compound; space group; case; theory; result
Ti2WMoS8; Pmm2; -; PBE+D3(BJ); volume per atom 18 Å³/atom
(110) chalcopyrite BeSnAs2 surface; -; slab thickness = 4.0 Å; DFT (PBEsol); electron affinity (EA) 4.4 eV